At the revPBE level, the Hg_Ag defect (site 1 of 4) in monoclinic Ag₂BiO₃ (space group Pc) (1 in 8) (remark: doubtful: it includes the strain energy of another functional's geometry) shows a substitution energy of -0.74 eV.
At the GGA-PBE level, the Pt_Cu defect (site 2 of 2) in tetragonal Cu₂TlInSe₄ (space group I4̄) (1 in 8) shows a substitution energy of 0.97 eV.
At the GGA-PBE level, the P_Se defect in tetragonal Pb₃SnSeTe₃ (space group P4/mmm) (1 in 4) shows a substitution energy of 1.67 eV.
At the r²SCAN+D3(BJ) level, the Sb_Te defect (site 1 of 4) in orthorhombic ZrGeTe₄ (space group Cmc2₁) (1 in 24) shows a substitution energy of 0.95 eV.
According to PET-OMat-S (machine-learned potential), the Cd_Ga defect (site 1 of 2) in rhombohedral ScInGa₂O₆ (space group R3) (1 in 8) has a substitution energy of 3.37 eV.
According to MACE-MPA-0 (machine-learned potential), the Ag_Si defect in orthorhombic ordered Sn₀.₅Si₀.₅O₂ (space group Cmmm) (1 in 4) has a substitution energy of 8.35 eV.
According to LDA, Ge substituting for N (next to 3 Al and 1 Ga) in GaAlNP (space group Pm) (1 in 8) (remark: doubtful: it includes the strain energy of another functional's geometry) has a substitution energy of 2.52 eV.
At the SevenNet-0 (machine-learned potential) level, the Ga_Si defect in orthorhombic Ge₂SiN₄ (space group Imma) (1 in 4) shows a substitution energy of 2.83 eV.
At the PBE+D3(BJ) level, the Zn_Cd defect in monoclinic CdCl₂ (cadmium(II) chloride) (space group C2/m) (1 in 12) shows a substitution energy of 0.11 eV.
At the r²SCAN level, the Ta_V defect in rhombohedral ZrVC₂ (space group R3̄m) (1 in 7) shows a substitution energy of -0.73 eV.
According to optB88-vdW, the Cl_S defect (site 1 of 4) in hexagonal W₃ZrS₈ (space group P6̄m2) (1 in 24) (remark: doubtful: it includes the strain energy of another functional's geometry) has a substitution energy of 1.29 eV.
According to LDA, the Sn_Sc defect in hexagonal TlScS₂ (space group P6₃/mmc) (under +1% of biaxial strain in the (0001) plane, 1 in 8) (remark: doubtful: it includes the strain energy of another functional's geometry) has a substitution energy of 4.50 eV.
At the MACE-MPA-0 (machine-learned potential) level, Sb substituting for Mg (site 2 of 2) in Mg3Zn2O5 (space group R-3m) (1 in 12) shows a substitution energy of 6.82 eV.
At the GGA-PBEsol level, the C_N defect in hexagonal MoN (molybdenum mononitride) (space group P6₃/mmc) (1 in 16) shows a substitution energy of 0.55 eV.
According to MACE-MPA-0 (machine-learned potential), Br substituting for Se in MgZnSSe (space group Pmm2) (1 in 8) has a substitution energy of 0.01 eV.
At the GGA-PBEsol level, the Ti_Nb defect in rhombohedral HfNbC₂ (space group R3̄m) (1 in 7) shows a substitution energy of -0.46 eV.
According to MACE-MPA-0+D3(BJ) (machine-learned potential), the Ag_Zn defect (site 3 of 4) in orthorhombic ordered Mg₀.₁₂₅Zn₀.₈₇₅O (space group Amm2) (1 in 14) has a substitution energy of 3.36 eV.
According to AM05, Hf substituting for Cr in CrH2 (space group Fm-3m) (1 in 8) (remark: not the ground state; doubtful: it includes the strain energy of another functional's geometry) has a substitution energy of -1.46 eV.
According to r²SCAN, the Zn_Ni defect (site 2 of 2) in rhombohedral MgNi₄S₈ (space group R3̄m) (1 in 8) (remark: doubtful: it includes the strain energy of another functional's geometry) has a substitution energy of -0.61 eV.
According to rev-vdW-DF2, the Bi_Pt defect (site 2 of 3) in trigonal Pt₃TeSe₅ (space group P3m1) (1 in 12) has a substitution energy of 0.90 eV.
According to MACE-MPA-0 (machine-learned potential), the Si_Sb defect (site 1 of 5) in monoclinic ordered Ga₀.₈Al₀.₂Sb (space group Cm) (1 in 15) has a substitution energy of 0.70 eV.
According to MACE-MPA-0 (machine-learned potential), a substitutional boron impurity at the zinc site in trigonal CdZnTe2 (space group P3m1, no. 156) (under +1.5% of biaxial strain in the (0001) plane, 1 in 9) has a substitution energy of 3.14 eV.
According to LAK, Pb substituting for Al in InGa2AlO6 (space group R3) (1 in 4) (remark: doubtful: it includes the strain energy of another functional's geometry) has a substitution energy of 7.03 eV.
According to PET-OMat-S (machine-learned potential), Si substituting for B in PbB2GeO6 (space group R-3) (1 in 8) has a substitution energy of 0.63 eV.